Computed values

formula; symmetry; system; functional; remark; density of states N(E) averaged over approximately E_F ± 0.2 eV [states/eV per atom]
(110) Ta3W4Cr surface; P4/mmm; 8.9 Å film; HSE; doubtful; 0.508
(100) Zr2Co2Sn surface; P4/mbm; 7.1 Å film; HSEsol; -; 0.634
Sc2CuGa2; C2/m; -; HSE; -; 0.372
Pd3Zn2Al2; R-3m; (0001) surface, 13.6 Å film; GGA-PBEsol; -; 0.346